Calculated properties

- Sc3OsC4 [Immm], r2SCAN-relaxed structure, a < b < c: DFT-PBEsol specific Sharvin conductance, (111) plane 0.472 ×10¹⁵ S/m²
- LaCu2 [P6/mmm]: RPBE (remark: not checked against measurements) specific Sharvin conductance, (0001) plane 0.474 ×10¹⁵ S/m², specific Sharvin conductance, (10-10) plane 0.669 ×10¹⁵ S/m², specific Sharvin conductance, (11-20) plane 0.694 ×10¹⁵ S/m², specific Sharvin conductance, (10-11) plane 0.620 ×10¹⁵ S/m², ballistic conductance per area, mean over all planes 0.637 ×10¹⁵ S/m²
- LuNi4Sn [F-43m], r2SCAN-optimized geometry: DFT-PBEsol specific Sharvin conductance, (001) plane 0.456 ×10¹⁵ S/m², specific Sharvin conductance, (110) plane 0.480 ×10¹⁵ S/m², specific Sharvin conductance, (111) plane 0.486 ×10¹⁵ S/m²
- LuNiGe3 [Cmmm], r2SCAN structure, axes c < a < b: DFT-HSE06 specific Sharvin conductance, (001) plane 0.429 ×10¹⁵ S/m², specific Sharvin conductance, (100) plane 0.454 ×10¹⁵ S/m², specific Sharvin conductance, (010) plane 0.194 ×10¹⁵ S/m², specific Sharvin conductance, (110) plane 0.447 ×10¹⁵ S/m², specific Sharvin conductance, (101) plane 0.409 ×10¹⁵ S/m², specific Sharvin conductance, (011) plane 0.422 ×10¹⁵ S/m²
- C49 ZrSi2: DFT-r2SCAN (remark: not checked against measurements) specific Sharvin conductance, (001) plane 0.372 ×10¹⁵ S/m², specific Sharvin conductance, (100) plane 0.329 ×10¹⁵ S/m², specific Sharvin conductance, (010) plane 0.208 ×10¹⁵ S/m², specific Sharvin conductance, (110) plane 0.325 ×10¹⁵ S/m², specific Sharvin conductance, (101) plane 0.344 ×10¹⁵ S/m², specific Sharvin conductance, (011) plane 0.367 ×10¹⁵ S/m²
- Ni3C [R-3c], r2SCAN-optimized geometry: DFT-PBEsol specific Sharvin conductance, (0001) plane 0.749 ×10¹⁵ S/m², specific Sharvin conductance, (10-10) plane 0.670 ×10¹⁵ S/m², specific Sharvin conductance, (11-20) plane 0.667 ×10¹⁵ S/m², specific Sharvin conductance, (10-11) plane 0.702 ×10¹⁵ S/m²
- LaPdPb [P-62m], r2SCAN-optimized geometry: LAK specific Sharvin conductance, (0001) plane 0.235 ×10¹⁵ S/m², specific Sharvin conductance, (10-10) plane 0.130 ×10¹⁵ S/m², specific Sharvin conductance, (11-20) plane 0.131 ×10¹⁵ S/m², specific Sharvin conductance, (10-11) plane 0.224 ×10¹⁵ S/m²
- YPtSi [Pnma], at the r2SCAN equilibrium geometry, lattice constants ordered b < a < c: DFT-r2SCAN specific Sharvin conductance, (001) plane 0.370 ×10¹⁵ S/m², specific Sharvin conductance, (100) plane 0.372 ×10¹⁵ S/m², specific Sharvin conductance, (010) plane 0.589 ×10¹⁵ S/m², specific Sharvin conductance, (110) plane 0.535 ×10¹⁵ S/m², specific Sharvin conductance, (101) plane 0.372 ×10¹⁵ S/m², specific Sharvin conductance, (011) plane 0.554 ×10¹⁵ S/m²
- La3Al [Pm-3m], r2SCAN-optimized geometry: DFT-r2SCAN (remark: the lattice has imaginary phonons at 295 K in one or more functionals) specific Sharvin conductance, (001) plane 0.629 ×10¹⁵ S/m², specific Sharvin conductance, (110) plane 0.650 ×10¹⁵ S/m², specific Sharvin conductance, (111) plane 0.663 ×10¹⁵ S/m²
- Chevrel phase LuMo6S8, r2SCAN-optimized geometry: DFT-PBEsol specific Sharvin conductance, (0001) plane 0.253 ×10¹⁵ S/m², specific Sharvin conductance, (10-10) plane 0.0975 ×10¹⁵ S/m², specific Sharvin conductance, (11-20) plane 0.0975 ×10¹⁵ S/m², specific Sharvin conductance, (10-11) plane 0.166 ×10¹⁵ S/m²
- Mo6SbS8 [R-3], r2SCAN-optimized geometry: LAK specific Sharvin conductance, (0001) plane 0.242 ×10¹⁵ S/m², specific Sharvin conductance, (10-10) plane 0.127 ×10¹⁵ S/m², specific Sharvin conductance, (11-20) plane 0.125 ×10¹⁵ S/m², specific Sharvin conductance, (10-11) plane 0.174 ×10¹⁵ S/m²
- rock-salt SnAs: DFT-HSE06 (remark: not checked against measurements) specific Sharvin conductance, (001) plane 0.693 ×10¹⁵ S/m², specific Sharvin conductance, (110) plane 0.794 ×10¹⁵ S/m², specific Sharvin conductance, (111) plane 0.840 ×10¹⁵ S/m², ballistic conductance per area, mean over all planes 0.781 ×10¹⁵ S/m²
- Li2AuSn [F-43m], r2SCAN-optimized geometry: LAK specific Sharvin conductance, (001) plane 0.626 ×10¹⁵ S/m², specific Sharvin conductance, (110) plane 0.621 ×10¹⁵ S/m², specific Sharvin conductance, (111) plane 0.635 ×10¹⁵ S/m²
- LaIrP [I41md], r2SCAN-optimized geometry: DFT-HSE06 specific Sharvin conductance, (001) plane 0.282 ×10¹⁵ S/m², specific Sharvin conductance, (100) plane 0.363 ×10¹⁵ S/m², specific Sharvin conductance, (110) plane 0.428 ×10¹⁵ S/m², specific Sharvin conductance, (101) plane 0.375 ×10¹⁵ S/m², specific Sharvin conductance, (111) plane 0.431 ×10¹⁵ S/m²
- LaNiIn [P-62m], r2SCAN-optimized geometry: LAK specific Sharvin conductance, (0001) plane 0.577 ×10¹⁵ S/m², specific Sharvin conductance, (10-10) plane 0.355 ×10¹⁵ S/m², specific Sharvin conductance, (11-20) plane 0.357 ×10¹⁵ S/m², specific Sharvin conductance, (10-11) plane 0.538 ×10¹⁵ S/m²
- V3CAs [Cmcm], r2SCAN structure, axes a < c < b: r2SCAN+SOC specific Sharvin conductance, (001) plane 0.597 ×10¹⁵ S/m², specific Sharvin conductance, (100) plane 0.630 ×10¹⁵ S/m², specific Sharvin conductance, (010) plane 0.458 ×10¹⁵ S/m², specific Sharvin conductance, (110) plane 0.617 ×10¹⁵ S/m², specific Sharvin conductance, (101) plane 0.655 ×10¹⁵ S/m², specific Sharvin conductance, (011) plane 0.588 ×10¹⁵ S/m²
- Y5Ir3 [P63/mcm], r2SCAN structure: r2SCAN+SOC (remark: the structure isn't fully relaxed) specific Sharvin conductance, (0001) plane 0.239 ×10¹⁵ S/m², specific Sharvin conductance, (10-10) plane 0.155 ×10¹⁵ S/m², specific Sharvin conductance, (11-20) plane 0.154 ×10¹⁵ S/m², specific Sharvin conductance, (10-11) plane 0.209 ×10¹⁵ S/m²
- HfOsSi [Ima2], r2SCAN structure, axes c < a < b: DFT-r2SCAN specific Sharvin conductance, (111) plane 0.248 ×10¹⁵ S/m²
- BaOs4Sb12 [Im-3], r2SCAN structure: DFT-HSE06 specific Sharvin conductance, (001) plane 0.186 ×10¹⁵ S/m², specific Sharvin conductance, (110) plane 0.195 ×10¹⁵ S/m², specific Sharvin conductance, (111) plane 0.197 ×10¹⁵ S/m²
- L21 ScPd2In, r2SCAN-optimized geometry: DFT-HSE06 (remark: the lattice has imaginary phonons at 295 K in one or more functionals) specific Sharvin conductance, (001) plane 0.706 ×10¹⁵ S/m², specific Sharvin conductance, (110) plane 0.760 ×10¹⁵ S/m², specific Sharvin conductance, (111) plane 0.807 ×10¹⁵ S/m²
- β-CuSe, r2SCAN-relaxed structure, a < b < c: DFT-r2SCAN specific Sharvin conductance, (111) plane 0.377 ×10¹⁵ S/m²
- La4Rh3 [I-43d], r2SCAN-optimized geometry: LAK specific Sharvin conductance, (001) plane 0.280 ×10¹⁵ S/m², specific Sharvin conductance, (110) plane 0.283 ×10¹⁵ S/m², specific Sharvin conductance, (111) plane 0.277 ×10¹⁵ S/m²
- ZrAu3 [Pmmn], with the a axis shorter than b: TASK (remark: not checked against measurements) specific Sharvin conductance, (001) plane 0.416 ×10¹⁵ S/m², specific Sharvin conductance, (100) plane 0.490 ×10¹⁵ S/m², specific Sharvin conductance, (010) plane 0.709 ×10¹⁵ S/m², specific Sharvin conductance, (110) plane 0.557 ×10¹⁵ S/m², specific Sharvin conductance, (101) plane 0.484 ×10¹⁵ S/m², specific Sharvin conductance, (011) plane 0.561 ×10¹⁵ S/m²
- Re3Ge7 [Cmcm], r2SCAN-relaxed structure, a < b < c: r2SCAN+SOC specific Sharvin conductance, (111) plane 0.150 ×10¹⁵ S/m²